Computed values

formula & system & functional & remark & result \\
\hline
amorphous-phase In$_2$O$_3$ & hydroxyl's H at interstitial H (charge -1; with two electrons trapped on metals) & HSE06 on r2SCAN geometries & such values missed their lab check, which had only other elements; a learned potential made the glass; most sites may ionize in a larger cell; some sites aren't minima in HSE06; most sites include a lasting rearrangement of the glass; most sites are probably less stable than at charge +1 & size of the quadrupole coupling C_Q of ²H (mean over 16 sites) 0.238 MHz; size of the quadrupole coupling C_Q of ²H (lowest of 16 sites) 0.184 MHz; size of the quadrupole coupling C_Q of ²H (highest of 16 sites) 0.294 MHz; scatter (1σ) of the size of the quadrupole coupling C_Q of ²H (over 16 sites) 0.034 MHz \\
gaseous NbI3 & name: niobium triiodide & r2SCAN-D4//ωB97X-D3(BJ) & not checked against measurements; probably a little low, as the bonds to iodine come out too short & vertical electron affinity 2.13 eV; anion vertical detachment energy 2.53 eV \\
gaseous NbF3 & - & r2SCAN-D4//PBE0-D3(BJ) & a ground state's spin is unsure & energy of the broken-symmetry singlet relative to the triplet 9.3 kJ/mol \\
CH$_3$ on Rh(111) with 6.0 preadsorbed CO per nm² & cell cross-section 1.01 nm^2 & RPBE//rev-vdW-DF2 & the same calculation in rev-vdW-DF2 missed its lab check on clean surfaces & adsorption energy (negative if bound) -1.38 eV; change in adsorption energy from the clean surface (positive if weaker) 0.03 eV \\
silicon-I & interstitial C complexed with substitutional In, charge -1, Cs symmetry, local vibrational mode: the 3rd highest of 3, mostly of atoms other than the defect's C & HSE06 at r2SCAN's lattice & - & harmonic wavenumber (64-site cell, one k-point) 558 cm-1 \\
3rd TS for Ge-Si cleavage with HF$_2$⁻(aq) as the etching species and the GeH(SiH$_3$)F-SiH$_3$ cluster standing in for SiGe & 3 further explicit waters, etchant at 1 mol/L, associative path; at this point: Ge-F forms and 2 H transfers & ωB97M-V/SMD//B3LYP-D4 & - & intrinsic atomic orbital charge on the central Ge 1.10 e; intrinsic atomic orbital charge on the leaving Si -0.27 e; Ge-F Wiberg bond order (forming bond) 0.14 \\
fluorinated monoclinic HfO$_2$(-111) surface at a F coverage of 18.3 nm⁻² & reaction Hf(NMe2)2* + F* + HNMe2(g) → Hf(NMe2)3* + HF(g) at a top Hf atom (originally bonded to already come out onto the surface, 6.3 Å from its site, and has 6 F), 1.31 nm² cell of a rebuilt version of the surface & r2SCAN+rVV10 & not checked against measurements; the surface has many rebuilt forms, and lower ones may exist; the surface is metastable, as it has a lower form & reaction energy of the ligand's uptake 1.12 eV \\
hydroxylated (-111) surface of monoclinic HfO$_2$ with 2.3 terminal and 2.3 bridging OH groups per nm² & surface Hf atom (bonded to 6 O, and to N of the adsorbate; 1.6 Å below the adsorbate-free surface's top heavy atom) beside the adsorbed product of the step O-H* + SiMe2(NMe2)2 → O-SiMe2(NMe2)* + HNMe2, adsorbate coverage of 0.76 per nm² & HSE06 ΔSCF on r2SCAN+rVV10 geometries & its lab check passed, but had no case like this; the product may have lower forms; less sure for a transition metal in a compound & core-level Hf 4f7/2 binding-energy shift (relative to the substrate's own line) 0.22 eV \\
*CH$_2$CHO + *O → *CH$_2$CO + *OH on Ru(0001) & - & rev-vdW-DF2 & not checked against measurements & reaction energy (each species adsorbed separately) 0.44 eV \\
gaseous P(CF3)3 & name: tris(trifluoromethyl)phosphine & ωB97M-V without VV10//ωB97X-D3(BJ) & - & dipole moment 1.01 D \\
bare RuAl (110) substrate & C atom (bonded to 2 H, C and Zn, and to Ru of the surface; one of 2 alike) of intact adsorbed ZnEt2, adsorbate coverage of 1.00 per nm² & r2SCAN ΔSCF on r2SCAN+rVV10 geometries & not checked against measurements; at best metastable, as a reacted form is lower & core-level C 1s binding-energy shift (relative to C bonded to 2 H, C and Zn in gaseous ZnEt2, after adding the adsorbate-free surface's work function) -1.09 eV; initial-state part of the C 1s shift (relative to C bonded to 2 H, C and Zn in gaseous ZnEt2, after adding the adsorbate-free surface's work function) 1.63 eV; final-state (screening) part of the C 1s shift (relative to C bonded to 2 H, C and Zn in gaseous ZnEt2, after adding the adsorbate-free surface's work function) -2.72 eV \\
tetragonal (P42/nmc) ZrO$_2$ co-doped with 3.12 at.% Ga and 3.12 at.% Nb (cation basis) & unstressed, disorder represented by a single Zr$_{30}$GaNbO$_{64}$ quasirandom cell & r2SCAN+rVV10 & - & effective coordination number of Ga 4.0; mean bond length of Ga 1.898 Å; effective coordination number of Zr 6.6; mean bond length of Zr 2.149 Å; effective coordination number of Nb 4.5; mean bond length of Nb 1.940 Å \\
non-crystalline In–Ga–Zn oxide with [In]:[Ga]:[Zn] = 5:1:6 & O atom (bonded to 1 Ga and 3 Zn; 3.74 Å from the defect) at interstitial H (charge -1; as a hydroxyl; nearest metals Zn at 2.4 Å, Zn at 2.5 Å, In at 2.5 Å, Zn at 2.5 Å and In at 2.9 Å) & r²SCAN & such values missed their lab check; a learned potential made the glass; metals trap two of the electrons, and in HSE06 such forms are almost never as stable as charge +1; includes a lasting rearrangement of the glass & quadrupole coupling C_Q of ¹⁷O -3.03 MHz; field-gradient asymmetry η 0.31 \\
interstitial N at the coincidence interface of B20 CoSi(001) with Ti-terminated TiN(111) & interfacial solute density of one atom per 1.15 nm², 6:15 surface cells in coincidence at 0°, TiN side strained by 1.5% and -2.4% & RPBE & the same calculation in r2SCAN missed its lab check; an idealized interface, with no sites tried inside the TiN; the interface was relaxed in a higher electronic state; the conductor would break within itself first & Rice-Wang change in the work of separation per solute atom (negative if embrittling) (solute on the CoSi fracture surface) 0.62 eV \\
Si(001)/SiO$_2$/HfO$_2$ structure with aluminum incorporated in the gate dielectric & mean line of the regular Si atoms inside the amorphous SiO2 on the channel's upper face in a stack & PBEsol on HSE06 geometries & one small model of the interface; the frozen core made Si's shifts 12% too large in test molecules & standard deviation over atoms of the initial-state Si 2p shift 0.15 eV \\
amorphous In-Zn mixed oxide with a molar In-to-Zn ratio of 1:3 & O atom (of a hydroxyl; neighbours Zn at 1.98 Å (which has 4 O), In at 2.17 Å (5 O), Zn at 2.33 Å (5 O); H at 0.996 Å; 1.0 Å from the defect) at interstitial H (charge +1; as a hydroxyl; nearest metals Zn at 2.5 Å, In at 2.6 Å, Zn at 2.6 Å, Zn at 2.6 Å and Zn at 2.6 Å), spectrum broadened by 1 eV, photon energies calibrated using the experimental ZnO peak & r2SCAN with half a core hole & such values missed their lab check; a learned potential made the glass & onset of the O K-edge absorption (where the cross-section reaches 0.25 Mb) 533.43 eV; centroid of the O K-edge absorption (over 528 to 548 eV) 539.93 eV; peak energy of the O K-edge absorption (1st of 2 peaks) 535.2 eV; peak energy of the O K-edge absorption (2nd of 2 peaks) 540.1 eV \\